First-principles data

Crystal, Symmetry, Method, Remark, Result
CoTiSi, P4/nmm, OFR2, -, volume 13 Å³ per atom
Sr2AlNbO6, I4/m, SevenNet-l3i5 (machine-learned potential), doubtful; without LO-TO splitting, highest zone-center phonon 815 cm⁻¹